DFT results

Formula & Space group & Case & Theory & Result & experiment \\
\hline
ScCo$_{5}$ & F$\bar{4}$3m, No. 216 & double counting: fixed, kelvin: 600 & PBEsol+DMFT at 600 K with a fixed double counting & minimum of the magnetic-ion character at the VBM and at the CBM (DMFT, 0 if gapless or if the gap is set by a wide band) 0.0 % & - \\
α′-digallium trisulfide & Cc, No. 9 & - & DFT (r2SCAN) & formation energy from the elements -0.81 eV/atom & formation enthalpy = -516.3 kJ/mol (298 K) \\
Mg2Ir5Pt5Zn8 & P4/mmm & - & DFT (r2SCAN) & volume per atom 14.0 Å3/atom & - \\
Ba$_{3}$ScSe$_{4}$Cl & I4/mcm, No. 140 & - & DFT-PBE & calculated minimum direct energy gap 2.23 eV & - \\